Simulation summary

According to r²SCAN+rVV10, an interstitial K atom (K_i) in As2Se3 (C2/m) (remark: this charge state isn't settled) has a distance from the K atom to its nearest neighbour, Se (charge +1) of 2.91 Å.